First-principles data

According to r2SCAN+rVV10, the (10-14) surface of NaLuO2 in R-3m has a surface energy of 1.04 J/m².
At the DFT-r2SCAN level, Be2GeSiN4(0 1 2) surface in Pc shows a surface energy of 2.30 J/m².
According to DFT-r2SCAN, Ba2TiO4(0 0 1) surface in I4/mmm has a surface energy of 0.42 J/m².
According to DFT-r2SCAN, La2SiO5(1 0 0) surface in P21/c has a surface energy of 0.93 J/m².
At the r2SCAN+rVV10 level, Sr3AlSb3(1 0 0) surface in Cmce shows a surface energy of 0.49 J/m².
According to DFT-r2SCAN, the (001) surface of Sc3AsTe3 in P21/m has a surface energy of 0.25 J/m².
At the r2SCAN+rVV10 level, N2SeS2O2(1 0 -1) surface in C2/c shows a surface energy of 0.18 J/m².
According to DFT-r2SCAN, Zr2Zn(2 1 3) surface in I4/mmm has a surface energy of 1.77 J/m².